A Zr–vacancy defect pair (Zr_Hf–V_O) in monoclinic hafnium(IV) oxide (O site, CN = 4 (Hf), d_avg = 2.20 Å, M = 0 μB (q = 0), 1 μB (q = -1)) was studied in DFT-HSE06 (remark: such barriers missed their lab check, and real ones can be far lower), where its classical activation energy for electron capture at charge 0, from the CC diagram equals 0.01 eV and its electron capture barrier from Marcus theory (initial charge state 0) equals 0.01 eV.
A B–Zn defect pair (B_Si–Zn_Si) in diamond cubic elemental silicon (N↑ − N↓ equivalent to 0 μB at q = -1 and 1 μB at q = -2) was studied in DD-r2SCAN (remark: the pair isn't bound at some charges; such barriers missed their lab check, and real ones can be far lower), where its classical activation energy for electron capture at charge -1, from the CC diagram equals 0.03 eV, its electron capture barrier from Marcus theory (initial charge state -1) equals 0.02 eV and its Marcus barrier for valence-band hole capture by the -2 charge state equals 0.28 eV.
Within DD-r2SCAN, Se on N's site in β-Si3N4 (P63/m) (on the N site with 3 Si neighbours at a mean 1.74 Å, net spin 0 μB at charge +1 and 1 μB at charge 0, in a metastable form at charge 0) (remark: one charge is never the lowest (negative U); such barriers missed their lab check, and real ones can be far lower) is found to have a classical hole-capture energy barrier from the crossing of the configuration-coordinate curves, initial charge 0 of 1.83 eV.
F on C's site next to a vacancy of Si in 4H-SiC (P63mc) (on the hexagonal site of Si and the quasi-cubic site of C, net spin 1 μB at charge -2 and 0 μB at charge -3, in a metastable form at charge -3) was studied in DD-r2SCAN (remark: such barriers missed their lab check, and real ones can be far lower), where its classical activation energy for electron capture at charge -2, from the CC diagram equals 0.00 eV and its electron capture barrier from Marcus theory (initial charge state -2) equals 0.00 eV.